Computed values

trigonal CaMg2N2 (space group P-3m1, #164); r2SCAN; E_form: -1.0 eV/atom
4H hexagonal perovskite BaGeO3, (10-11) surface; r2SCAN; surface formation energy: 0.7 J m-2